Relaxed structures from a DFT study of atomic I adsorbed on Si-terminated C54-TiSi2(111) precovered with 1.7 C6H6 per nm²

They can include metastable forms and reference structures, such as a clean host or a free molecule. Learned potentials proposed many of the starting structures, and made any amorphous part.

A slab (C18H18ISi64Ti32), relaxed in rev-vdW-DF2 with the first 40 atoms held:
133
Lattice="13.9682 0 0 -5.9337 13.0041 0 0 0 25" pbc="T T F"
Si 10.981 0.555 6
Si 1.509 2.181 6
Si 6.006 3.806 6
Si 10.502 5.432 6
Si 1.03 7.057 6
Si 5.526 8.683 6
Si -3.946 10.308 6
Si 0.551 11.934 6
Si 8.08 1.548 6.934
Si -1.392 3.174 6.934
Si 3.104 4.799 6.934
Si 7.601 6.425 6.934
Si -1.871 8.05 6.934
Si 2.625 9.676 6.934
Si 7.122 11.301 6.934
Si -2.35 12.927 6.934
Ti 13.449 0.798 7.256
Ti 3.977 2.423 7.256
Ti 8.473 4.049 7.256
Ti -0.999 5.674 7.256
Ti 3.498 7.3 7.256
Ti 7.994 8.925 7.256
Ti -1.478 10.551 7.256
Ti 3.019 12.176 7.256
Ti 6.051 0.165 8.19
Ti 10.548 1.791 8.19
Ti 1.076 3.416 8.19
Ti 5.572 5.042 8.19
Ti 10.068 6.667 8.19
Ti 0.597 8.293 8.19
Ti 5.093 9.918 8.19
Ti -4.379 11.544 8.19
Si 1.948 1.04 8.512
Si 6.445 2.666 8.512
Si 10.941 4.291 8.512
Si 1.469 5.917 8.512
Si 5.965 7.542 8.512
Si -3.506 9.168 8.512
Si 0.99 10.793 8.512
Si 5.486 12.419 8.512
Si 3.049 8.613 9.443
Si 8.503 0.462 9.452
Si 13.001 2.076 9.456
Si 3.53 3.718 9.465
Si 8.024 5.331 9.452
Si -1.447 6.954 9.456
Si 7.551 10.201 9.458
Si -1.925 11.835 9.458
Si 4.338 1.299 9.736
Si 8.841 2.919 9.742
Si -0.648 4.542 9.727
Si 3.841 6.207 9.736
Si 8.355 7.794 9.738
Si -1.115 9.423 9.737
Si 3.383 11.062 9.731
Si 7.871 12.669 9.733
Si 10.909 0.672 10.542
Si 1.436 2.291 10.531
Si 5.965 3.907 10.524
Si 10.418 5.542 10.528
Si 0.975 7.179 10.52
Si 5.455 8.794 10.541
Si 0.49 12.04 10.542
Si -4.009 10.418 10.55
Ti 11.312 3.159 11.134
Ti 1.826 4.779 11.125
Ti 6.345 6.401 11.137
Ti -3.143 8.027 11.13
Ti 5.859 11.283 11.127
Ti -3.617 12.911 11.14
Ti 6.825 1.522 11.153
Ti 1.371 9.649 11.154
Ti 13.359 0.93 11.895
Ti 3.893 2.545 11.91
Ti 8.404 4.186 11.901
Ti -1.088 5.801 11.89
Ti 7.929 9.057 11.897
Ti -1.563 10.68 11.899
Ti 2.934 12.313 11.902
Ti 3.41 7.426 12.003
Si 4.695 0.203 12.235
Si 4.21 5.071 12.233
Si 3.772 9.973 12.239
Si 9.205 1.839 12.279
Si -0.281 3.465 12.269
Si 8.712 6.721 12.287
Si -0.779 8.346 12.269
Si 8.232 11.597 12.265
Si 11.077 0.436 12.907
Si 1.59 2.074 12.889
Si 6.089 3.713 12.874
Si 10.598 5.347 12.888
Si 1.071 6.928 12.866
Si 5.644 8.607 12.899
Si -3.853 10.208 12.915
Si 0.633 11.823 12.901
I 3.767 6.702 14.886
H 5.425 1.166 15.543
H -2.057 12.22 15.515
H 6.698 5.625 15.642
C 3.486 0.222 15.685
C 4.353 1.318 15.698
H 8.007 7.73 15.729
H 5.326 9.909 15.665
H 2.847 10.001 15.704
H 7.861 3.424 15.784
C 8.438 4.351 15.831
C 7.784 5.582 15.752
C 8.521 6.769 15.799
C 3.426 10.918 15.843
C 4.821 10.866 15.818
H -4.497 12.565 15.845
C 2.117 0.416 15.87
C 3.852 2.607 15.902
H 4.526 3.466 15.906
C 9.91 6.725 15.926
H 6.659 11.994 15.948
H 10.343 3.342 16.006
C 9.828 4.304 15.959
C 10.565 5.491 16.003
H -3.48 7.651 15.95
C 5.568 12.033 15.983
C 1.614 1.706 16.073
C 2.483 2.801 16.092
H -2.316 5.456 16.102
C 2.777 12.137 16.054
H 1.686 12.176 16.086
C 10.851 0.25 16.193
C 9.456 0.3 16.236
H 0.542 1.858 16.216
H 2.093 3.811 16.237
H 11.439 1.16 16.334
H 8.947 1.249 16.413

A slab (C18H18ISi64Ti32), relaxed in rev-vdW-DF2 with the first 40 atoms held:
133
Lattice="13.9682 0 0 -5.9337 13.0041 0 0 0 25" pbc="T T F"
Si 10.981 0.555 6
Si 1.509 2.181 6
Si 6.006 3.806 6
Si 10.502 5.432 6
Si 1.03 7.057 6
Si 5.526 8.683 6
Si -3.946 10.308 6
Si 0.551 11.934 6
Si 8.08 1.548 6.934
Si -1.392 3.174 6.934
Si 3.104 4.799 6.934
Si 7.601 6.425 6.934
Si -1.871 8.05 6.934
Si 2.625 9.676 6.934
Si 7.122 11.301 6.934
Si -2.35 12.927 6.934
Ti 13.449 0.798 7.256
Ti 3.977 2.423 7.256
Ti 8.473 4.049 7.256
Ti -0.999 5.674 7.256
Ti 3.498 7.3 7.256
Ti 7.994 8.925 7.256
Ti -1.478 10.551 7.256
Ti 3.019 12.176 7.256
Ti 6.051 0.165 8.19
Ti 10.548 1.791 8.19
Ti 1.076 3.416 8.19
Ti 5.572 5.042 8.19
Ti 10.068 6.667 8.19
Ti 0.597 8.293 8.19
Ti 5.093 9.918 8.19
Ti -4.379 11.544 8.19
Si 1.948 1.04 8.512
Si 6.445 2.666 8.512
Si 10.941 4.291 8.512
Si 1.469 5.917 8.512
Si 5.965 7.542 8.512
Si -3.506 9.168 8.512
Si 0.99 10.793 8.512
Si 5.486 12.419 8.512
Si -1.449 6.986 9.445
Si 8.504 0.452 9.458
Si 13.005 2.089 9.466
Si 3.526 3.708 9.451
Si 8.024 5.328 9.456
Si 3.052 8.578 9.459
Si 7.545 10.208 9.456
Si -1.928 11.842 9.452
Si 4.344 1.295 9.743
Si 8.825 2.916 9.733
Si -0.658 4.58 9.735
Si 3.858 6.17 9.739
Si 8.354 7.797 9.736
Si -1.115 9.437 9.73
Si 3.376 11.046 9.736
Si 7.88 12.673 9.736
Si 10.907 0.666 10.523
Si 1.473 2.281 10.523
Si 5.92 3.915 10.531
Si 10.446 5.554 10.519
Si 0.958 7.167 10.547
Si -4.017 10.417 10.531
Si 0.481 12.049 10.534
Si 5.465 8.794 10.553
Ti 6.816 1.532 11.141
Ti 11.298 3.155 11.124
Ti 1.848 4.775 11.142
Ti 6.328 6.4 11.129
Ti 1.362 9.659 11.137
Ti 5.858 11.288 11.138
Ti -3.608 12.898 11.146
Ti -3.131 8.027 11.152
Ti 13.374 0.923 11.894
Ti 3.9 2.566 11.9
Ti 8.382 4.181 11.892
Ti 3.431 7.433 11.899
Ti 7.905 9.065 11.895
Ti -1.569 10.689 11.903
Ti 2.949 12.314 11.905
Ti -1.088 5.798 11.998
Si -0.734 8.347 12.239
Si 3.745 9.969 12.247
Si 4.692 0.224 12.278
Si 9.189 1.849 12.28
Si -0.292 3.444 12.255
Si 4.215 5.097 12.289
Si 8.684 6.73 12.268
Si 8.224 11.591 12.281
Si 11.079 0.483 12.879
Si 1.587 2.07 12.875
Si 6.099 3.721 12.892
Si 10.538 5.322 12.866
Si 1.144 6.992 12.907
Si 5.621 8.578 12.92
Si -3.867 10.209 12.892
Si 0.642 11.848 12.883
I -0.763 4.885 14.863
H 2.119 3.784 15.65
H -1.18 7.993 15.588
C -1.808 8.875 15.737
H -0.152 10.259 15.693
H 3.594 10.609 15.733
H 5.962 11.374 15.721
H 3.346 1.619 15.78
C 3.895 2.561 15.838
C 3.205 3.774 15.765
C 3.905 4.982 15.829
H 3.362 5.927 15.762
H 10.328 7.734 15.8
C -1.234 10.148 15.797
C 3.825 11.672 15.834
C 5.153 12.101 15.833
C 11.382 0.46 15.946
H 12.421 0.799 15.939
C -3.19 8.728 15.861
H 5.824 1.605 16.029
C 5.284 2.554 15.98
C 5.985 3.763 16.042
C 5.294 4.977 15.967
H 5.844 5.92 16.005
C -3.999 9.855 16.049
C -2.04 11.273 15.991
H -1.588 12.267 16.036
H 1.753 12.269 15.964
C 2.792 12.605 15.958
C 9.021 0.962 16.076
C 10.347 1.394 16.07
H 10.583 2.458 16.146
H 8.887 9.739 16.142
C -3.422 11.128 16.12
H 8.212 1.689 16.167
H 7.072 3.766 16.152
H -4.055 12.007 16.265

A slab (C18H18ISi64Ti32), relaxed in rev-vdW-DF2 with the first 40 atoms held:
133
Lattice="13.9682 0 0 -5.9337 13.0041 0 0 0 25" pbc="T T F"
Si 10.981 0.555 6
Si 1.509 2.181 6
Si 6.006 3.806 6
Si 10.502 5.432 6
Si 1.03 7.057 6
Si 5.526 8.683 6
Si -3.946 10.308 6
Si 0.551 11.934 6
Si 8.08 1.548 6.934
Si -1.392 3.174 6.934
Si 3.104 4.799 6.934
Si 7.601 6.425 6.934
Si -1.871 8.05 6.934
Si 2.625 9.676 6.934
Si 7.122 11.301 6.934
Si -2.35 12.927 6.934
Ti 13.449 0.798 7.256
Ti 3.977 2.423 7.256
Ti 8.473 4.049 7.256
Ti -0.999 5.674 7.256
Ti 3.498 7.3 7.256
Ti 7.994 8.925 7.256
Ti -1.478 10.551 7.256
Ti 3.019 12.176 7.256
Ti 6.051 0.165 8.19
Ti 10.548 1.791 8.19
Ti 1.076 3.416 8.19
Ti 5.572 5.042 8.19
Ti 10.068 6.667 8.19
Ti 0.597 8.293 8.19
Ti 5.093 9.918 8.19
Ti -4.379 11.544 8.19
Si 1.948 1.04 8.512
Si 6.445 2.666 8.512
Si 10.941 4.291 8.512
Si 1.469 5.917 8.512
Si 5.965 7.542 8.512
Si -3.506 9.168 8.512
Si 0.99 10.793 8.512
Si 5.486 12.419 8.512
Si -1.926 11.859 9.443
Si 8.508 0.45 9.458
Si 13 2.083 9.456
Si 3.527 3.711 9.454
Si 8.026 5.327 9.457
Si -1.444 6.965 9.465
Si 3.047 8.583 9.451
Si 7.545 10.207 9.457
Si 4.342 1.304 9.734
Si 8.832 2.919 9.739
Si -0.635 4.544 9.738
Si 3.862 6.172 9.734
Si 8.345 7.79 9.732
Si -1.136 9.455 9.734
Si 3.375 11.045 9.735
Si 7.876 12.678 9.732
Si 10.914 0.673 10.536
Si 1.444 2.287 10.546
Si 5.94 3.917 10.541
Si 10.429 5.539 10.53
Si 0.983 7.16 10.519
Si 5.445 8.79 10.547
Si -4 10.428 10.519
Si 0.475 12.04 10.544
Ti 6.817 1.525 11.132
Ti 11.313 3.157 11.143
Ti 1.844 4.777 11.146
Ti 6.338 6.405 11.131
Ti -3.148 8.029 11.123
Ti 1.369 9.649 11.139
Ti 5.846 11.285 11.131
Ti -3.605 12.9 11.15
Ti 13.363 0.936 11.899
Ti 3.891 2.558 11.897
Ti 8.395 4.184 11.908
Ti -1.076 5.8 11.894
Ti 3.415 7.434 11.894
Ti 7.903 9.053 11.891
Ti 2.952 12.306 11.896
Ti -1.568 10.674 11.992
Si 8.216 11.599 12.239
Si 4.718 0.223 12.264
Si 9.196 1.84 12.269
Si -0.287 3.465 12.275
Si 4.224 5.093 12.256
Si 8.71 6.719 12.274
Si -0.766 8.318 12.275
Si 3.734 9.969 12.277
Si 11.072 0.447 12.899
Si 1.597 2.086 12.906
Si 6.094 3.692 12.895
Si 10.598 5.356 12.889
Si 1.114 6.943 12.88
Si 5.619 8.579 12.906
Si -3.907 10.187 12.865
Si 0.664 11.872 12.903
I -1.203 9.761 14.848
H 7.399 10.428 15.412
H 3.149 3.753 15.509
H 0.728 4.3 15.706
C 2.834 4.782 15.694
H 4.85 5.557 15.704
H 7.065 6.815 15.728
H 9.191 8.114 15.748
H 4.947 10.765 15.662
C 7.007 11.418 15.661
H -5.011 12.351 15.699
C 1.477 5.089 15.807
C 3.789 5.797 15.8
C 8.021 6.295 15.832
C 9.211 7.026 15.842
C 5.632 11.604 15.803
C 7.88 12.497 15.818
H 7.124 4.331 15.938
C 8.054 4.903 15.943
C 1.075 6.41 16.026
C 10.436 6.364 15.961
H -2.605 6.941 15.956
C 3.388 7.117 16.023
C 13.31 0.759 16.128
H 9.3 3.149 16.13
C 9.277 4.238 16.058
C 10.468 4.969 16.068
H 0.014 6.656 16.109
C 2.031 7.425 16.137
H 4.136 7.909 16.106
C 5.127 12.872 16.111
H 9.984 0.011 16.225
H 11.427 4.453 16.152
C 11.935 0.945 16.279
H 0.026 1.602 16.255
H 1.711 8.457 16.297
H 11.541 1.934 16.524

A slab (C18H18ISi64Ti32), relaxed in rev-vdW-DF2 with the first 40 atoms held:
133
Lattice="13.9682 0 0 -5.9337 13.0041 0 0 0 25" pbc="T T F"
Si 10.981 0.555 6
Si 1.509 2.181 6
Si 6.006 3.806 6
Si 10.502 5.432 6
Si 1.03 7.057 6
Si 5.526 8.683 6
Si -3.946 10.308 6
Si 0.551 11.934 6
Si 8.08 1.548 6.934
Si -1.392 3.174 6.934
Si 3.104 4.799 6.934
Si 7.601 6.425 6.934
Si -1.871 8.05 6.934
Si 2.625 9.676 6.934
Si 7.122 11.301 6.934
Si -2.35 12.927 6.934
Ti 13.449 0.798 7.256
Ti 3.977 2.423 7.256
Ti 8.473 4.049 7.256
Ti -0.999 5.674 7.256
Ti 3.498 7.3 7.256
Ti 7.994 8.925 7.256
Ti -1.478 10.551 7.256
Ti 3.019 12.176 7.256
Ti 6.051 0.165 8.19
Ti 10.548 1.791 8.19
Ti 1.076 3.416 8.19
Ti 5.572 5.042 8.19
Ti 10.068 6.667 8.19
Ti 0.597 8.293 8.19
Ti 5.093 9.918 8.19
Ti -4.379 11.544 8.19
Si 1.948 1.04 8.512
Si 6.445 2.666 8.512
Si 10.941 4.291 8.512
Si 1.469 5.917 8.512
Si 5.965 7.542 8.512
Si -3.506 9.168 8.512
Si 0.99 10.793 8.512
Si 5.486 12.419 8.512
Si 3.05 8.612 9.443
Si 8.503 0.462 9.452
Si 13.001 2.076 9.456
Si 3.529 3.718 9.463
Si 8.024 5.331 9.452
Si -1.447 6.954 9.456
Si 7.552 10.201 9.458
Si -1.925 11.835 9.458
Si 4.338 1.299 9.736
Si 8.841 2.919 9.742
Si -0.647 4.542 9.728
Si 3.842 6.205 9.736
Si 8.355 7.794 9.738
Si -1.114 9.423 9.738
Si 3.383 11.062 9.73
Si 7.871 12.67 9.733
Si 10.909 0.673 10.541
Si 1.436 2.291 10.531
Si 5.965 3.908 10.526
Si 10.418 5.542 10.529
Si 0.975 7.179 10.522
Si 5.457 8.797 10.542
Si 0.491 12.04 10.544
Si -4.009 10.419 10.55
Ti 11.312 3.16 11.136
Ti 1.827 4.779 11.126
Ti 6.346 6.402 11.134
Ti -3.142 8.027 11.131
Ti 5.86 11.286 11.126
Ti -3.616 12.911 11.14
Ti 6.825 1.522 11.152
Ti 1.373 9.649 11.153
Ti 13.361 0.93 11.894
Ti 3.893 2.544 11.911
Ti 8.402 4.186 11.902
Ti -1.089 5.8 11.891
Ti 7.927 9.058 11.898
Ti -1.561 10.68 11.9
Ti 2.936 12.311 11.904
Ti 3.411 7.424 12.008
Si 4.698 0.201 12.236
Si 4.217 5.068 12.218
Si 3.78 9.971 12.233
Si 9.204 1.839 12.279
Si -0.281 3.465 12.269
Si 8.712 6.721 12.288
Si -0.773 8.344 12.267
Si 8.234 11.597 12.264
Si 11.078 0.439 12.905
Si 1.59 2.073 12.889
Si 6.089 3.708 12.877
Si 10.596 5.349 12.889
Si 1.073 6.92 12.868
Si 5.644 8.595 12.904
Si -3.852 10.207 12.916
Si 0.636 11.823 12.905
I 3.782 6.781 14.9
H -1.956 12.302 15.534
H 5.404 1.34 15.562
H 6.672 5.451 15.641
H 5.23 9.857 15.64
C 3.526 0.278 15.7
C 4.325 1.426 15.713
C 7.759 5.487 15.748
H 7.822 7.644 15.723
H 2.772 10.164 15.737
H 7.994 3.34 15.777
C 8.502 4.306 15.826
C 8.406 6.724 15.794
C 4.816 10.854 15.807
C 2.147 0.388 15.88
C 3.745 2.681 15.914
H 4.363 3.582 15.918
C 9.795 6.782 15.922
H 10.303 7.749 15.946
C 3.431 11.026 15.866
H 6.747 11.818 15.894
H -4.413 12.497 15.855
H 10.476 3.44 16
C 9.891 4.362 15.954
C 10.539 5.601 16
C 5.664 11.951 15.959
C 1.566 1.645 16.079
C 2.365 2.792 16.099
H -2.342 5.644 16.1
C 2.895 12.295 16.1
C 11.061 0.218 16.192
H 0.486 1.731 16.219
H 1.915 3.776 16.244
H 1.812 12.429 16.156
C 9.676 0.386 16.273
H 11.726 1.075 16.321
H 9.257 1.374 16.47
